Calculated properties

| crystal | symmetry | functional | remark | highest zone-center phonon [cm-1] |
|---|---|---|---|---|
| RhAl | P-6m2 | PBE | without LO-TO splitting | 352 |